formula & case & functional & remark & result \\
\hline
amorphous oxide of In and Ga in the atomic ratio 1:1 & O atom (bonded to 4 In; 3.63 Å from the defect) at an O vacancy holding one H (charge +1; as H on metal; the missing O was bonded to 4 In; nearest metals In at 2.2 Å, In at 2.3 Å, In at 2.4 Å, In at 2.5 Å and In at 3.7 Å) & r2SCAN & such values missed their lab check; a learned potential made the glass & electric quadrupole coupling constant C_Q of the O-17 nucleus 2.03 MHz; EFG asymmetry parameter η 0.16 \\
non-crystalline In–Ga–Zn oxide with [In]:[Ga]:[Zn] = 1:3:2 & O atom (bonded to 2 Ga and 2 Zn at 1.87 to 2.42 Å), defect-free, quenched sample 5 & r2SCAN & such values missed their lab check; a learned potential made the glass & electric quadrupole coupling constant C_Q of the O-17 nucleus 3.25 MHz; EFG asymmetry parameter η 0.47 \\
amorphous oxide of In and Zn in the atomic ratio 1:3 & O atom (bonded to 4 Zn at 1.93 to 2.01 Å), defect-free, quenched sample 2 & r2SCAN & such values missed their lab check; a learned potential made the glass & electric quadrupole coupling constant C_Q of the O-17 nucleus 2.15 MHz; EFG asymmetry parameter η 0.64 \\
non-crystalline In–Ga–Zn oxide with [In]:[Ga]:[Zn] = 3:1:2 & O atom (bonded to 1 In, 1 Ga and 1 Zn; 3.01 Å from the defect) at an O vacancy (charge +2; the missing O was bonded to 2 In, 1 Ga and 1 Zn; nearest metals In at 2.1 Å, In at 2.3 Å, Ga at 2.4 Å, Zn at 2.9 Å and Ga at 3.3 Å) & LAK on r2SCAN geometries & such values missed their lab check; a learned potential made the glass; includes a lasting rearrangement of the glass & electric quadrupole coupling constant C_Q of the O-17 nucleus 4.88 MHz \\